DFT results

DFT (r2SCAN) predicts that tin incorporated on the aluminum sublattice (site 5 of 5) in orthorhombic La$_{2}$AuAl$_{7}$ [C222, No. 21] (on 1 of 21 sublattice sites) has a DOS near E$_{F}$ (about ±0.4 eV) of 0.373 states/eV per atom.
hybrid DFT (HSE06) gives a (001)-oriented orthorhombic Rh$_{4}$Ni surface [Immm, No. 71] (thickness t = 6.6 Å) a DOS near E$_{F}$ (about ±0.2 eV) of 0.367 states/eV per atom, a near-E$_{F}$ spin polarization of -21.88 % and a largest atomic spin magnetic moment of 1.400 μ_B.
DFT (LDA) predicts that a (110)-oriented triclinic LaNiCu$_{2}$ surface [P$\bar{1}$, No. 2] (thickness t = 12.1 Å) (remark: doubtful: it includes the strain energy of another functional's geometry) has a γ$_{surf}$ of 1.3 J/m2.
hybrid DFT (HSE06) gives cadmium incorporated on the gallium sublattice (8-fold site) in orthorhombic Y$_{2}$Pt$_{4}$NiGa$_{3}$ [C222, No. 21] (on 1 of 9 sublattice sites) (remark: doubtful: it includes the strain energy of another functional's geometry) a ΔE$_{sub}$ of 0.9 eV.
TM gives the (100) surface of MgTl2SiTe4 [I-42m] (4.2 Å film) a theoretical E$_{g}$ of 1.1 eV.
DD-RSH-CAM gives F substituting for O (5-fold site) in RbLiCrO4 [P31c] (12.5% F) a net spin magnetization integrated over the cell of 1 μ_B.
optB86b-vdW gives a neutral vacancy on the palladium sublattice (site 3 of 5) in tetragonal HfPd$_{14}$Ag [P4/mmm, No. 123] (relative to the pure elements, supercell of 32 atoms) (remark: doubtful: it includes the strain energy of another functional's geometry) an E$_{f}$ of 1.6 eV.
HSE12s+SOC predicts that a (101)-oriented tetragonal KTlSe$_{2}$ surface [I4/mcm, No. 140] (thickness t = 13.2 Å) has a theoretical E$_{g}$ of 2.1 eV.
HSE03 gives a (10$\bar{1}$0)-oriented hexagonal Y$_{3}$RuAl$_{3}$Sn$_{2}$ surface [P$\bar{6}$2m, No. 189] (thickness t = 18.6 Å) a DOS near E$_{F}$ (about ±0.2 eV) of 0.321 states/eV per atom.
DFT (PBEsol) gives W substituting for Ni in Ni [Fm-3m] (1 in 27) a near-E$_{F}$ spin polarization of -48.19 % and a largest atomic spin magnetic moment of 0.615 μ_B.
PET-OMat-S (machine-learned potential) gives Zn substituting for Ga (4-fold site) in Sr2Au4AgGa3 [C222] (1 in 9) a ΔE$_{sub}$ of 0.1 eV.
DFT (r2SCAN) gives a (010)-oriented monoclinic Zr$_{2}$IrZn surface [P2$_{1}$/m, No. 11] (thickness t = 4.3 Å) a DOS near E$_{F}$ (about ±0.2 eV) of 0.808 states/eV per atom.
DFT (r2SCAN) predicts that a neutral As-on-Ga antisite (next to 4 Sb) in In5Ga2AsSb6 [P1] (28-atom cell) has an average outward displacement of the defect's nearest neighbors of 0.107 angstrom and a largest atomic shift in the host crystal of 0.125 angstrom.
DFT (PBEsol) predicts that a (100)-oriented orthorhombic HfNiGe$_{2}$ surface [Pmn2$_{1}$, No. 31] (thickness t = 5.8 Å) has a DOS near E$_{F}$ (about ±0.2 eV) of 0.621 states/eV per atom.
DFT (PBEsol) gives a neutral vacancy on the bismuth sublattice (site 1 of 2) in orthorhombic Pd$_{3}$Bi [Pmma, No. 51] (supercell size: 32 atoms) a DOS near E$_{F}$ (about ±0.4 eV) of 0.636 states/eV per atom.
DFT (PBEsol) gives trigonal In$_{2}$Ga$_{4}$As$_{3}$Sb$_{3}$ [P31m, No. 157] an incompressibility of 55 GPa.
HSE12s predicts that monoclinic CaLa$_{3}$Pt$_{8}$ [Cm, No. 8] has a DOS near E$_{F}$ (about ±0.4 eV) of 0.424 states/eV per atom.
PET-OMat-S (machine-learned potential) predicts that a (010)-oriented monoclinic KBr$_{2}$ surface [C2/m, No. 12] (thickness t = 9.8 Å) has a γ$_{surf}$ of 0.1 J/m2.
revTPSS gives orthorhombic Na$_{2}$AgAsS$_{4}$ [Pmn2$_{1}$, No. 31] (remark: doubtful: it includes the strain energy of another functional's geometry) an E$_{form}$ of -0.5 eV per atom.
PBEsol+DMFT predicts that a (100) surface slab of Fe$_{2}$Co$_{3}$Ni$_{2}$ (about 8 Å thick, orientation given in the ordered crystal's axes, with manganese in place of the outermost iron) has a largest paramagnetic-state d-shell local moment at long times of 3.955 μ_B and a largest instantaneous d-shell magnetic moment of 4.035 μ_B.
MGGAC gives the (11-20) surface of PtAgBi6 [R-3] (3.5 Å film) a DOS near E$_{F}$ (about ±0.2 eV) of 0.449 states/eV per atom.
MACE-MPA-0 (machine-learned potential) gives the (110) surface of LiGaO2 [I-42d] (4.7 Å film) a γ$_{surf}$ of 1.2 J/m2.
vdW-DF-cx predicts that sulfur incorporated on the phosphorus sublattice (4-fold site) in rhombohedral RbZn$_{4}$P$_{3}$ [R$\bar{3}$m, No. 166] (on 1 of 12 sublattice sites) has a theoretical largest gap near E$_{F}$ of 0.440 eV and a theoretical highest occupied to lowest unoccupied eigenvalue gap of 0.000 eV.
DFT (LDA) gives tetragonal V$_{3}$Pd$_{2}$ [I4/mmm, No. 139] a DOS near E$_{F}$ (about ±0.4 eV) of 0.903 states/eV per atom.